First-principles data

| crystal | symmetry | case | theory | surface energy σ [J m⁻²] |
|---|---|---|---|---|
| tetragonal In7ZnPd6Rh2(111) surface | P4/mmm | - | r²SCAN+rVV10 | 1.32 |
| ullmannite-type PdSbSe(100) surface | - | - | DFT (r2SCAN) | 0.48 |
| Mg3In28CrN32 | P1 | (2-10) surface, no spin | DFT (r2SCAN) | 1.51 |
| orthorhombic TcWTaC2N(001) surface | Pmm2 | - | DFT (r2SCAN) | 2.35 |
| orthorhombic ZnSrSe2(102) surface | Pnma | - | DFT (r2SCAN) | 0.49 |
| orthorhombic CoCaSi2(131) surface | Cmcm | no spin | DFT (r2SCAN) | 1.23 |
| L10 AgPd(101) surface | - | - | r²SCAN+rVV10 | 1.51 |
| orthorhombic Au2Pt3Mg3B(010) surface | Pmc21 | - | DFT (r2SCAN) | 0.90 |